Computed values

At the r2SCAN+rVV10//rev-vdW-DF2 level, the reaction (CH3)2NNH2* → N(CH3)2* + NH2* on Mo(110) precovered with 10.7 F per nm² (1.12 nm² cell) (remark: the same calculation in rev-vdW-DF2 missed its lab check on clean surfaces' barriers; the layer has a lower arrangement that the search missed; the layer rearranges into a higher form than its reference, and a lower one may exist) shows a difference in gas-referenced transition-state energy between the covered and clean surfaces (covered − clean) of 0.04 eV.
According to optB88-vdW//rev-vdW-DF2, the reaction Ru(CH2CHCH2)2(cod)* → Ru(CH2CHCH2)2* + cod* on Ru(0001) precovered with 10.1 H per nm² (1.59 nm² cell, cod: 1,5-cyclooctadiene) (remark: the same calculation in rev-vdW-DF2 missed its lab check on clean surfaces' barriers; the search may have missed a lower arrangement of the layer; DFT didn't follow the whole path; the clean surface's value is doubtful; it binds differently on the clean surface) has a difference in gas-referenced transition-state energy between the covered and clean surfaces (covered − clean) of 0.31 eV.
According to RPBE//rev-vdW-DF2, Rh(hfac)(CO)₂(ads) → Rh(CF₃C(O)CC(CF₃)O)(CO)₂(ads) + H(ads) on Rh(211) bearing 5.6 Al atoms per square nanometre (1.78 nm² cell, hfac: hexafluoroacetylacetonate) (remark: the barrier may be too low, as DFT didn't follow the whole path; it binds differently on the clean surface) has a difference in gas-referenced transition-state energy between the covered and clean surfaces (covered − clean) of -0.47 eV.